alpha-GeTe, (11-20) in-plane biaxial strain of +3%, no out-of-plane cell relaxation / GGA-PBEsol / calculated bandgap 0.3 eV; vs experimental value: unstrained GeTe (R3m): optical gap 0.8 eV (crystalline, approximate absorption edge, probably Burstein-shifted above the true gap)